DFT results

| Crystal | Theory | Remark | Segregation energy from its most stable site in bulk W (negative if bound) [eV] |
|---|---|---|---|
| Ti GB diffusion in bcc W (along the Σ3(111)[1$\bar{1}$0] STGB) | RPBE | the same calculation in r2SCAN missed its lab check | 0.11 |